DFT results

At the rev-vdW-DF2//r2SCAN+rVV10 level, the reaction Ge-H* + ZnEt2 → Ge-ZnEt* + C2H6 (ligand exchange on a hydrogen-ended surface) on H-saturated Ge(100)-(2×1) dimer surface, one H per dimer atom (surface supercell of 1.28 nm²) (remark: not checked against measurements) shows an activation barrier (from the adsorbed state) of 1.05 eV, a transition-state energy (relative to the separated reactants) of 0.60 eV, a reverse barrier (from the adsorbed products) of 2.05 eV and an overall barrier (largest rise from any state to a later one, desorption included) of 1.05 eV.
According to ωB97M-V//r2SCAN+rVV10 with a CCSD(T) cluster correction, the reaction SiH3CH3(g) → SiH3* + CH3* (dissociative adsorption; SiH3 goes to the Ge atom and CH3 to the Si atom) at the two atoms of one dimer (bare Si and bare Ge) on otherwise H-passivated Si(001)-2×1 surface (surface supercell of 2.36 nm²) (remark: r2SCAN+rVV10 missed its lab check on barriers) has an activation barrier (from the adsorbed state) of 1.46 eV, a transition-state energy (relative to the separated reactants) of 0.91 eV, a reverse barrier of 3.20 eV and an overall barrier (largest rise from any state to a later one) of 1.46 eV.
According to optB88-vdW//r2SCAN+rVV10, the reaction MoCl5 → MoCl4* + Cl* at a full inhibitor layer of 3-hexyne (bound by hexyne → C6H9* + ½ H2; 3.2 per nm²) on clean (0001) surface of ruthenium (supercell area of 1.57 nm²) (remark: not checked against measurements; an unconfirmed saddle; the adsorbed precursor is ionized, so this holds only at about one per cell) has an activation barrier (from the adsorbed state) of 0.73 eV.
At the HSE06-D3(BJ)//r2SCAN+rVV10 with a CCSD(T) cluster correction level, the etch step (*O)3SiF + CF4(g) → (*O)2SiF2 + *OCF3 (CF4 breaking the Si-O back bond) on F-terminated α-cristobalite SiO2(101) (4.9 F nm⁻²) (in-plane cell area of 1.63 nm²) (remark: r2SCAN+rVV10 missed its lab check on barriers) shows an activation barrier (from the adsorbed state) of 3.85 eV, a transition-state energy (relative to the separated reactants) of 3.69 eV, a reverse barrier of 3.14 eV and an overall barrier (largest rise from any state to a later one) of 3.85 eV.